DFT results

[PBE0-D3(BJ)/SMD//B3LYP-D4] Mo–O bond cleavage in MoO2(OH)-OMoO2OH (a cluster model of MoO3) by OH⁻ in aqueous solution, hydrolysis in 1 M etchant with 3 extra explicit solvent waters (remark: this method missed its lab check; includes the metal's uptake of water; the metal may hold too few waters; forms with a further bridge, which can be much lower, were left out): free energy of the pre-reaction complex with respect to the isolated reactants at 25 °C = -106.9 kJ mol⁻¹, relative Gibbs free energy of the Mo–O cleavage TS at 25 °C (separated reactants = 0) = -71.2 kJ mol⁻¹, ΔG of the product complex vs. separated reactants (25 °C) = -90.3 kJ mol⁻¹
[DLPNO-CCSD(T)/CBS//B3LYP-D4 plus ωB97M-V/SMD solvation] splitting of the silicon model compound Si(SiH3)F2-SiH3 at the Si-Si bond by HF in water, 1 M etchant, 2 more waters treated explicitly, associative channel (remark: this method missed its lab check): free energy of the pre-reaction complex with respect to the isolated reactants at 25 °C = 30.2 kJ mol⁻¹, G_rel of the Si–F bond-forming, H-transfer transition state TS1 (25 °C, zero at separated reactants) = 43.3 kJ mol⁻¹, ΔG of the adduct intermediate with respect to the separate reactants at 25 °C = 41.5 kJ mol⁻¹, free energy of the second transition state (Si–Si bond breaking with hydrogen transfer) with respect to the isolated reactants at 25 °C = 105.2 kJ mol⁻¹, ΔG of the product complex vs. separated reactants (25 °C) = -96.5 kJ mol⁻¹
[DLPNO-CCSD(T)/CBS//B3LYP-D4 plus ωB97M-V/SMD solvation] the aqueous cleavage of the B-F bond of [B(OH)3-F]⁻ by acid hydrolysis with H3O⁺, 3 further explicit waters, etchant at 1 mol/L, dissociative path (remark: this method missed its lab check): free energy of the pre-reaction complex with respect to the isolated reactants at 25 °C = -15.1 kJ mol⁻¹, Gibbs energy of the first transition state relative to the separated reactants (B-F breaks and H transfer, 25 °C) = 31.9 kJ/mol, relative Gibbs free energy of the intermediate at 25 °C (bond broken and not replaced, separated reactants = 0) = -13.4 kJ mol⁻¹, ΔG(separated reactants → TS2) for B–O bond formation with transfer of H at 25 °C = 26.0 kJ mol⁻¹, ΔG of the product complex vs. separated reactants (25 °C) = 11.9 kJ mol⁻¹
[ωB97M-V/C-PCM//B3LYP-D4] the aqueous cleavage of the Si-Cl bond of Si(OSiH3)(OH)2-Cl (a cluster model of SiO2 with leftover Cl) by water, 3 further explicit waters, in pure water, direct path with no adduct (remark: this method missed its lab check): free energy of the pre-reaction complex with respect to the isolated reactants at 25 °C = 6.7 kJ mol⁻¹, Gibbs energy of activation Δ‡G at 25 °C referenced to the separated reactants (Si–O bond making, Si–Cl bond breaking, hydrogen transfer) = 41.1 kJ mol⁻¹, ΔG of the product complex vs. separated reactants (25 °C) = -15.3 kJ mol⁻¹
[r²SCAN-D4/SMD//B3LYP-D4] aqueous-phase Ge–Cl scission of Ge(OH)3-Cl by HF, 1 M etchant, 3 more waters treated explicitly, associative channel (remark: this method missed its lab check): free energy of the pre-reaction complex with respect to the isolated reactants at 25 °C = 12.4 kJ mol⁻¹, G_rel of the Ge–F bond-forming, H-transfer transition state TS1 (25 °C, zero at separated reactants) = 25.6 kJ mol⁻¹, relative free energy ΔG of the adduct IM1 at 25 °C (separated reactants taken as zero) = -1.1 kJ mol⁻¹, ΔG of TS2 vs. separated reactants (H transfer, 25 °C) = 0.9 kJ mol⁻¹, free energy of intermediate 2 (an adduct) with respect to the isolated reactants at 25 °C = 2.2 kJ mol⁻¹, ΔG of the product complex vs. separated reactants (25 °C) = 9.6 kJ mol⁻¹
[PBE0-D3(BJ)/SMD//B3LYP-D4] the aqueous cleavage of the Si-Si bond of Si(SiH3)2(OH)-SiH3 (a cluster model of silicon) by NH2O⁻, 3 further explicit waters, etchant at 1 mol/L, associative path (remark: this method missed its lab check): free energy of the pre-reaction complex with respect to the isolated reactants at 25 °C = -24.5 kJ mol⁻¹, G_rel of the Si–O bond-forming, H-transfer transition state TS1 (25 °C, zero at separated reactants) = 17.0 kJ mol⁻¹, relative free energy ΔG of the adduct IM1 at 25 °C (separated reactants taken as zero) = 0.3 kJ mol⁻¹, free energy of the Si–Si cleavage transition state TS2 at 25 °C relative to the reactants at infinite separation = 28.2 kJ mol⁻¹, ΔG of the second intermediate vs. separated reactants (bond broken, new group bound to the center, 25 °C) = 14.5 kJ mol⁻¹, ΔG(TS3, H transfer) vs. separated reactants at 25 °C = 13.4 kJ mol⁻¹
[ωB97M-V/C-PCM//B3LYP-D4] Si-N cleavage reaction in silicon nitride wet etching by aqueous HF2⁻ (model cluster SiF3-NH2), 1 M etchant, 3 more waters treated explicitly, associative channel (remark: this method missed its lab check): free energy of the pre-reaction complex with respect to the isolated reactants at 25 °C = 33.7 kJ mol⁻¹, relative free energy ΔG of the adduct IM1 at 25 °C (separated reactants taken as zero) = -16.9 kJ mol⁻¹, ΔG‡ of TS2 (2 H transfers) measured from the separated reactants at 25 °C = 3.4 kJ mol⁻¹, free energy of intermediate 2 (an adduct) with respect to the isolated reactants at 25 °C = -33.0 kJ mol⁻¹, ΔG‡ for Si-O bond formation via TS3 measured from the separated reactants at 25 °C = -23.8 kJ mol⁻¹, Gibbs free energy change for forming the third intermediate (adduct) from the isolated reactants at 25 °C = -71.6 kJ mol⁻¹
[r²SCAN-D4/SMD//B3LYP-D4] reaction of H3PO4 with SiF3–OSi(OH)F2 (model compound for SiO2) that cleaves the Si–O linkage in aqueous solution, 1 M etchant, 3 more waters treated explicitly, associative channel (remark: this method missed its lab check): free energy of the pre-reaction complex with respect to the isolated reactants at 25 °C = -4.0 kJ mol⁻¹, relative free energy ΔG of the adduct IM1 at 25 °C (separated reactants taken as zero) = -18.0 kJ mol⁻¹, Gibbs free energy of TS2 (Si–O bond formation) relative to the separated reactants at 25 °C = 6.4 kJ mol⁻¹, free energy of intermediate 2 (an adduct) with respect to the isolated reactants at 25 °C = 6.3 kJ mol⁻¹, Gibbs free energy of TS3 (Si-O bond cleavage and H transfer) relative to the separated reactants at 25 °C = 31.6 kJ mol⁻¹, ΔG of the product complex vs. separated reactants (25 °C) = 15.3 kJ mol⁻¹